{"compound": "tetragonal MgAl2Se2S2", "space_group": "#81", "system": "2 + 2 superlattice", "method": "r²SCAN", "directional harmonic mean hole mass ⟨1/mh*⟩⁻¹ [m_0]": 1.322}
{"compound": "tetragonal Rb2CuAuC4", "space_group": "#123", "system": "1 + 1 superlattice", "method": "AM05", "directional harmonic mean hole mass ⟨1/mh*⟩⁻¹ [m_0]": 0.854, "Voigt–Reuss–Hill shear modulus [GPa]": 15.67, "E_Hill [GPa]": 40.37, "elastic constant C11 [GPa]": 24.11, "elastic constant C12 [GPa]": 11.06, "elastic constant C13 [GPa]": 0.52}